{"compound": "TlAl3(BO3)4", "space_group": "R32, rhombohedral", "method": "r2SCAN+rVV10", "remark": "or more", "minimum energy separation to the next conduction band for states near the CBM [eV]": 5.00, "splitting between the lowest and next conduction bands at the conduction band minimum [eV]": 5.00, "m_h* along the heaviest direction [m₀]": 50}
{"compound": "LiGaSe2", "space_group": "I-42d", "method": "r2SCAN+rVV10", "minimum energy separation to the next conduction band for states near the CBM [eV]": 0.58, "effective electron mass m_n* in the direction of lowest mass [m₀]": 0.29, "m*_e along the heaviest axis [m₀]": 0.30, "absolute CBM offset between spin channels [eV]": 0.00, "splitting between the lowest and next conduction bands at the conduction band minimum [eV]": 0.61, "smallest separation ΔE_min to the next band for near-edge hole states [eV]": 0.13}
{"compound": "BN", "space_group": "Fmm2", "method": "r2SCAN+rVV10", "remark": "or more", "minimum energy separation to the next conduction band for states near the CBM [eV]": 5.00, "splitting between the lowest and next conduction bands at the conduction band minimum [eV]": 5.00, "smallest separation ΔE_min to the next band for near-edge hole states [eV]": 3.00, "energy separation to the next band at the valence band maximum [eV]": 3.00}
{"compound": "Ac3AgSiSe7", "space_group": "P63", "method": "r2SCAN+rVV10", "minimum energy separation to the next conduction band for states near the CBM [eV]": 0.43, "effective electron mass m_n* in the direction of lowest mass [m₀]": 0.53, "m*_e along the heaviest axis [m₀]": 1.24, "absolute CBM offset between spin channels [eV]": 0.00, "splitting between the lowest and next conduction bands at the conduction band minimum [eV]": 0.66, "smallest separation ΔE_min to the next band for near-edge hole states [eV]": 0.00}
{"compound": "AsS3", "space_group": "R-3c, rhombohedral", "method": "r2SCAN+rVV10", "minimum energy separation to the next conduction band for states near the CBM [eV]": 0.00, "effective electron mass m_n* in the direction of lowest mass [m₀]": 0.97, "m*_e along the heaviest axis [m₀]": 1.46, "absolute CBM offset between spin channels [eV]": 0.00, "splitting between the lowest and next conduction bands at the conduction band minimum [eV]": 0.00, "smallest separation ΔE_min to the next band for near-edge hole states [eV]": 0.00}
{"compound": "Zn2Be8Se7S3", "space_group": "P2, monoclinic", "method": "r2SCAN+rVV10", "minimum energy separation to the next conduction band for states near the CBM [eV]": 0.30, "effective electron mass m_n* in the direction of lowest mass [m₀]": 0.29, "m*_e along the heaviest axis [m₀]": 0.48, "absolute CBM offset between spin channels [eV]": 0.00, "splitting between the lowest and next conduction bands at the conduction band minimum [eV]": 0.31, "smallest separation ΔE_min to the next band for near-edge hole states [eV]": 0.01}